crystal & symmetry & case & theory & remark & result \\
\hline
otherwise bare GaAs(110) surface under +3.0% biaxial strain & - & reaction CH3* + H* → CH4(g) (recombinative desorption) at two bonded surface atoms (Ga-CH3 and As-H), 1.44 nm² surface cell & transition-state theory on ωB97M-V//r2SCAN+rVV10 & r2SCAN+rVV10 missed its lab check on barriers; a higher saddle may lie on the way & log10 of the rate coefficient for crossing the barrier, in s⁻¹, at 400 °C -0.6; log10 of the rate coefficient for crossing the barrier, in s⁻¹, at 550 °C 1.9; log10 of the rate coefficient for crossing the barrier, in s⁻¹, at 700 °C 3.6 \\
adsorbed Zn 4-mer on O-modified W(110) (2×1 adlayer, θ = 1/2, threefold-coordinated sites) & - & before reaction with the surface & r2SCAN+rVV10 & this method missed its lab check; a larger cell may hold a lower, longer shape; the flat form isn't level & heaped or upright minus flat-lying energy difference 0.28 eV \\
TiO2 in the rutile structure with Ti partially replaced by Al and Mo (2 and 1, respectively, in 16 formula units) & - & lowest-energy ordering found, stress-free Cm structure, ideal rutile setting with a ≤ b, clamped single-domain response at 0 K & PBEsol & the same calculation in r2SCAN+rVV10 missed its lab check; functionals disagree on whether it's polar; the cell is polar, so this may be a frozen ferroelectric's response; undoped rutile TiO2 comes out much too soft & lowest eigenvalue of ε(0) 192; middle eigenvalue of the static dielectric tensor 247; highest principal value of the static permittivity tensor 316 \\
gas-phase dissociative ionization e⁻ + BCl2(dmae) → BCl(dmae)⁺ + Cl + 2 e⁻ & - & dmae: 2-dimethylaminoethoxo & CCSD(T)//ωB97X-D3(BJ) & not checked against measurements & thermodynamic energy threshold E_thr at 0 K 9.43 eV \\
β-Ga2O3 (010) surface without adsorbates & - & Ge atom (in GeH3; bonded to 3 H, and to O of the surface) of reacted GeH4 (split into GeH3 (on O) and H (on Ga)), θ = 0.73 nm⁻² & PBEsol ΔSCF on r2SCAN+rVV10 geometries & its lab check passed, but had no case like this; the surface is metastable, as it has a lower form; a 3p hole stands in for the 3d one; other products may be lower & binding energy Eb of the germanium 3d5/2 level with respect to the vacuum level of the surface without adsorbates (calibrated to one measured line) 36.88 eV \\
glassy GeS2 & - & one CO2 molecule & rev-vdW-DF2 on r2SCAN+rVV10 geometries & not checked against measurements; a learned potential made the glass; in some cells a structure isn't fully relaxed & solution energy at the most stable site (relative to the free gas, negative if bound, median of 5 cells) -0.32 eV \\
Hf monomer on Ti(0001) & - & - & transition-state theory on RPBE with PBEsol's prefactor & the same calculation in r2SCAN+rVV10 missed its lab check on barriers; only a scale, as the barrier is under 3 kT & hopping rate per path in the easiest direction at 25 °C 4e+11 s⁻¹; hopping rate per path in the easiest direction at 100 °C 5e+11 s⁻¹; hopping rate per path in the easiest direction at 250 °C 6.4e+11 s⁻¹; hopping rate per path in the easiest direction at 400 °C 7.4e+11 s⁻¹ \\
Re interstitial in a-Hf41Si11N48 & - & geometry-optimized from the largest cavities, site average & PBEsol on r2SCAN geometries & not checked against measurements; a learned potential made the glass & incorporation energy with respect to bulk Re 1.00 eV \\
bilayer of MoSiGeN4 (N-Si-N-Mo-N-Ge-N from the bottom) in AbBcBbA CaAbAaC stacking & - & sites labeled bottom to top, uppercase for anions and lowercase for cations & optB86b-vdW & not checked against measurements & valence band edge Ev relative to the vacuum above the top surface -5.905 eV; conduction band minimum relative to the top vacuum level -5.214 eV \\
amorphous In-Ga-O with In:Ga = 1:2 & - & In atom (with a share of the trapped electrons; neighbours O at 2.20, 2.26, 2.35, 2.48 and 2.64 Å; nearest metal In at 3.08 Å; 2.53 Å from the defect) at interstitial H (charge -1; as a hydroxyl; nearest metals Ga at 2.3 Å, Ga at 2.5 Å, In at 2.5 Å, Ga at 2.9 Å and In at 3.0 Å) & r2SCAN ΔSCF & not checked against measurements; a learned potential made the glass; metals trap two of the electrons, and in HSE06 such forms are almost never as stable as charge +1; includes a lasting rearrangement of the glass; without the cell's charged background, about 0.2 eV higher per unit of positive charge & In 3d chemical shift in binding energy, referenced to the average of all In sites in the defect-free film -0.40 eV \\
F-43m phase of BP with C-for-P substitution at 3.12% of the P positions (doping level 1.3×10²¹ cm⁻³) & - & periodic charge-neutral doping, pristine r2SCAN lattice constants, SOC not included & TASK on r2SCAN geometries & not checked against measurements & VBM position above EF in the charged, jellium-compensated undoped cell with the same hole count 0.404 eV \\
Ta4N3 (tantalum nitride) & #139 & interstitial fluorine atom, p(HF) = p(H2) = 1 bar, assuming no compound formation & PBEsol on rescaled r2SCAN geometries & not checked against measurements & log10 of the fluorine solubility (atoms per host atom) at 100 °C -42.4; log10 of the fluorine solubility (atoms per host atom) at 400 °C -25.6; log10 of the fluorine solubility (atoms per host atom) at 800 °C -17.7 \\
sapphire (aluminium oxide) & - & carbon at the aluminum position next to hafnium at the aluminum position, charge +1, spin 1/2, about C3 symmetry, nucleus: Al with 6 O at 1.77 to 2.21 Å, 3.0 Å from the atom with the most spin, mean of 3 alike & PBEsol on HSE06 geometries & this charge is never the stable one & site spin magnetisation (Voronoi-cell integration) 0.004 electrons \\
surface reaction CCHCHCC_ads → CHCC_ads + CHC_ads over Cu(111) & - & - & r2SCAN+rVV10//rev-vdW-DF2 & not checked against measurements & ΔrE for separately adsorbed species 1.16 eV \\
oxidative addition Pt(CH2CHCH2)2(g) + GeH4(g) → PtH(CH2CHCH2)2(GeH3)(g) & - & - & r2SCAN-D4//ωB97X-D3(BJ) & the same calculation in ωB97M-V missed its lab check on activation energies & enthalpy of the singlet transition state relative to the separated reactants at 298 K 29.1 kJ/mol \\
CH3OH* → CH2OH* + H* step on rhodium(111) carrying 2.5 preadsorbed N,N'-dimethylacetamidinate (Me-amd) ligands per nm² & - & 1.57 nm² cell, Me-amd: N,N'-dimethylacetamidinate & harmonic transition-state theory on RPBE//rev-vdW-DF2 & - & log10 of the rate constant of the forward reaction in s⁻¹ at 200 °C 0.7; log10 of the rate constant of the forward reaction in s⁻¹ at 300 °C 2.7; log10 of the rate constant of the forward reaction in s⁻¹ at 400 °C 4.0; base-10 logarithm of the per-site reverse rate constant in s⁻¹ at 300 °C and unit coverages 8.0 \\
Mo(C6H6)2* on CH3-precovered Si-terminated t-MoSi2(112) (4.8 CH3 per nm²) & - & surface cell area 1.65 nm² & r2SCAN+rVV10//rev-vdW-DF2 & the same calculation in rev-vdW-DF2 missed its lab check on clean surfaces & Ead (negative = bound) -0.65 eV; change in adsorption energy relative to the clean surface (positive = weaker binding) 0.46 eV \\
an extra Rh atom in amorphous MgAl2O4 & - & charge 0, mean over cells & r2SCAN & a learned potential made the glass & atoms-in-molecules charge of Rh in the pre-migration state -0.23 e; initial-state total magnetic moment for migration 1 μ_B; dNN(Rh) in the initial state of migration 2.08 Å; E_strain of the glass (initial state of migration) 1.06 eV \\
the reaction 2 Ni(PF3)4(g) + 9/4 [AlH(CH3)2]2(g) → Ni2Al3(s) + 3/2 Al(CH3)3(g) + 8 PF3(g) + 9/2 CH4(g) & - & - & CCSD(T) with measured sublimation enthalpies and rev-vdW-DF2's formation energy of the solid & - & enthalpy change of the reaction at 298 K -0.60 eV \\
amorphous In-Zn-O with In:Zn = 1:3 & - & Zn atom (bonded to 4 O at 1.92 to 2.04 Å) (the lower in coupling of 2 such), quenched structure 7, no defects & r2SCAN & such values missed their lab check; a learned potential made the glass & ⁶⁷Zn quadrupole coupling constant (C_Q) -18.4 MHz; quadrupolar asymmetry parameter ηQ 0.88 \\
H2O attack on the Si–Si bond of the silicon model cluster SiH3–SiH3 in aqueous solution & - & +6 explicit H2O, pure H2O, associative & PBE0-D3(BJ)/SMD//B3LYP-D4 & this method missed its lab check & Δ‡G at 25 °C (greatest increase from the reactants or any preceding local minimum) 115.3 kJ/mol; log10 of the pseudo-first-order Eyring rate constant per bond in s⁻¹ at 25 °C in pure water -7.4 \\
amorphous In-Ga-O with In:Ga = 1:5 & - & Ga atom (bonded to 5 O; 3.65 Å from the defect) at an O vacancy holding one H (charge +1; as H on metal; the missing O was bonded to 3 Ga; nearest metals Ga at 1.5 Å, Ga at 1.9 Å, Ga at 3.4 Å, Ga at 3.6 Å and Ga at 3.6 Å) & r2SCAN & such values missed their lab check; a learned potential made the glass; includes a lasting rearrangement of the glass & quadrupole interaction constant C_Q of the ⁷¹Ga nucleus 17.7 MHz; quadrupolar asymmetry parameter ηQ 0.35 \\
molybdenum replacing one titanium atom 0.6 Å below the C54 TiSi2(131) surface terminated by silicon and titanium & - & c > b > a cell setting & r2SCAN+rVV10 on rescaled rev-vdW-DF2 geometries & the same calculation in rev-vdW-DF2 missed its lab check on pure metals & energy to replace one titanium atom with molybdenum using the elemental solids as reservoirs 0.12 eV; segregation energy E_seg with respect to the same type of site at a depth of 4.6 Å (negative if this site is favoured) -0.07 eV \\
O_i near the a-HfO2/1L-MoS2 interface & - & 0.1 Å into the monolayer MoS2 from interface 1, bonded to 1 S at charge 0, bonded to 1 H + 1 Hf at charge -2, Fermi level at the VBM of monolayer MoS2, against O2 molecules & HSE06+D3(BJ) & one site in one model; the defect moves or rebonds away from this site; not checked against measurements & defect formation energy E_f for q = -2 2.29 eV \\